{"formula": "clean amorphous HfO2", "case": "(cyclopentadienyl)tris(dimethylamido)hafnium adsorbed, slab cell with a surface area of 1.19 nm²", "xc": "r²SCAN+rVV10", "remark": "crowded by its periodic images; one patch of a glass that a learned potential made", "shortest distance from the molecule's N to the surface's Hf [Å]": 2.19, "shortest distance from the molecule's Hf to the surface's O [Å]": 2.18, "shortest distance from the molecule's C to the surface's Hf [Å]": 2.70, "relative lengthening of the molecule's most elongated Hf-N bond upon adsorption [%]": 14, "total Bader charge of the adsorbed molecule [e]": 0.17}